Computed values

formula	symmetry	method	result
LiBiOI2	P4/nmm, tetragonal	rev-vdW-DF2	net magnetization 0.00 Bohr magnetons per atom
Na4Te3	I-43d	r2SCAN+rVV10	theoretical band gap Eg 0.00 eV